First-principles data

| Formula | Space group | System | Functional | Remark | Result |
|---|---|---|---|---|---|
| NaCrSe₂ | P-3m1 | at 1.5 GPa | DFT-PBEsol | - | change in volume -2.633 % |
| NaSrGeNbO₆ | F-43m | - | DFT (r2SCAN) | - | calculated smallest direct gap 3.502 eV |
| RbMgAuTe₂ | I-4m2 | - | AM05 | - | volume 30.9 Å³ per atom |
| CrAl3 | I4/mmm | - | HISS | not the ground state | net magnetic moment 0.76 μB per atom |